Simulation summary

transition-state theory on ωB97M-V//PBE0-D3(BJ) predicts that the gas-phase reaction Ti(NEt2)(OMe)3 → TiH(OMe)3 + EtN=CHMe (remark: not checked against measurements) has a log10 of the HPL rate constant k∞ in s⁻¹ at 200 °C of -6.7, a log10 of the HPL rate constant k∞ in s⁻¹ at 300 °C of -3.3 and a log10 of the HPL rate constant k∞ in s⁻¹ at 400 °C of -0.8.

transition-state theory on rev-vdW-DF2//r2SCAN+rVV10 predicts that the reaction O-H* + WF6 → O-WF5* + HF on amorphous HfO2 with 6.7×10¹⁴ OH/cm² (1.19 nm² cell, gas at 10 Pa) (remark: this method missed its lab check on sticking probabilities; a higher saddle may lie on the way; a lower path may exist; includes a rearrangement of the surface; one patch of a glass that a learned potential made) has a lg(r_net / s⁻¹) per site, competing pathways excluded, T = 150 °C of 1.9, a lg(r_net / s⁻¹) per site, competing pathways excluded, T = 250 °C of 3.7, a lg(r_net / s⁻¹) per site, competing pathways excluded, T = 350 °C of 4.1 and a lg(r_net / s⁻¹) per site, competing pathways excluded, T = 450 °C of 4.0.

DD-r2SCAN gives iron at an interstitial site (Fe_{i}) in beta-Si3N4 (net spin 3 μB at charge +1 and 2 μB at charge 0) a ΔQ (+1/0) of 0.70 amu^½ Å and a ΔR_max between charge states +1 and 0 of 0.05 Å.

r2SCAN predicts that an In atom (neighbours O at 2.05, 2.08 and 2.08 Å; nearest metal In at 3.21 Å; 3.77 Å from the defect) with the most spin in its sphere at an O vacancy holding one H (charge 0; as H on metal; the missing O was bonded to 3 In; nearest metals In at 2.1 Å, In at 2.1 Å, In at 3.1 Å, In at 3.7 Å and Ga at 3.7 Å) in amorphous In-Ga-Zn oxide (In:Ga:Zn = 10:1:1) (remark: a learned potential made the glass; it may ionize in a larger cell; this form is never the stable one in HSE06) has a site-projected s spin magnetisation (PAW sphere) of 0.150 electrons, an α minus β p-electron population in the atom's PAW sphere of 0.066 electrons and a d component of the site-projected spin magnetisation (PAW sphere) of 0.000 electrons.

LAK on r2SCAN geometries gives an O atom (bonded to 2 In and 2 Zn at 1.96 to 2.22 Å) in In-Ga-Zn oxide (amorphous, 2:1:1 metal atomic ratio) (defect-free, quenched sample 1) (remark: such values missed their lab check; a learned potential made the glass) a ¹⁷O quadrupolar coupling constant C_Q of -2.88 MHz.

r2SCAN predicts that Ru impurity at the Σ5 (310)[001] symmetric tilt grain boundary in face-centered cubic Ir (one solute atom per 0.94 nm²) (remark: not checked against measurements) has an E_seg^FS (substitutional site in bulk Ir → most stable site on either fracture surface, negative = bound) of -0.06 eV.

r2SCAN+rVV10 on r2SCAN geometries predicts that an interstitial Sn impurity in hydrogenated silicon carbonitride dielectric (amorphous SiCN:H, [H] = 39 at.%) (charge +1, Fermi level at mid-gap, mean over cells' lowest sites) (remark: not checked against measurements; the glass is a bond-switching model) has a formation energy in the Sn-rich limit (bulk Sn reference) of 2.42 eV and an E_sol (ref. free Sn atom) of -0.97 eV.

r2SCAN predicts that an O atom (bonded to 4 Ga; 1.89 Å from the defect) at interstitial H (charge +1; as a hydroxyl; nearest metals Ga at 2.3 Å, Ga at 2.4 Å, Ga at 2.5 Å, Ga at 2.7 Å and Ga at 3.1 Å) in Ga2O3 in the amorphous state (remark: such values missed their lab check; a learned potential made the glass) has a ¹⁷O quadrupolar coupling constant C_Q of 2.67 MHz and an electric field gradient asymmetry parameter of 0.79.

r2SCAN+rVV10 with HSE06 band edges gives Y on In's site in zinc-blende InP (F-43m) an only stable charge state of 0.00 e.

CCSD(T)//PBE0-D3(BJ) predicts that the gas-phase reaction [Bi(OMe)3]2 → 2 Bi(OMe)3 (remark: not checked against measurements) has a reaction enthalpy for dissociation at 298 K of 84.8 kJ/mol.

ωB97M-V//ωB97X-D3(BJ) gives the gas-phase dissociative ionization e⁻ + Hf(OiPr)2 → Hf(OiPr)⁺ + OiPr + 2 e⁻ (remark: not checked against measurements) a 0 K thermochemical threshold energy of 11.16 eV.

rev-vdW-DF2//r2SCAN+rVV10 gives Ge(111), with one H on each top Ge atom, after replacing 4.8 H per nm² by I (1.25 nm² cell) (remark: r2SCAN+rVV10 missed its lab check on level shifts) a surface-modification-induced change in vacuum level relative to the electrostatic potential at the slab center of 0.67 eV.

r2SCAN+rVV10 predicts that wurtzite GaN with 8.33% Lu on the cation sublattice (stress-free, one quasi-random Ga44Lu4N48 cell, uniform polarization reversal through the layered hexagonal structure) (remark: this method missed its lab check; real films switch at far lower fields) has an Ec,int from the path's maximum slope, forward direction of 36.0 MV/cm and an intrinsic switching field from the maximum slope of the energy path, backward of 36.0 MV/cm.

optB88-vdW//rev-vdW-DF2 predicts that the conversion of cyclo[CH(CH3)CH2CH2CH2CH2]* to cyclo[C(CH3)CH2CH2CH2CH2]* + H* over PtSi(011) (Si-terminated, axes chosen so that b < a < c) (remark: not checked against measurements) has a reaction energy at infinite separation of the adsorbed species of -0.92 eV.

r2SCAN with semicore states gives an O atom (bonded to 2 In and 1 Ga at 1.85 to 2.22 Å) in amorphous In-Ga oxide (In:Ga = 1:1) (defect-free, quenched sample 2) (remark: such values missed their lab check; a learned potential made the glass; the sign means little, as η is near 1) a ¹⁷O quadrupolar coupling constant C_Q of 2.86 MHz.

RPBE predicts that Pd_5/θ-TaN(0001)-Ta (clean surface, Ta-terminated) (unreacted with the surface) (remark: the same calculation in r2SCAN+rVV10 missed its lab check; a larger cell may hold a lower, longer shape) has an energy of the heaped or upright form less the flat-lying form of 2.37 eV.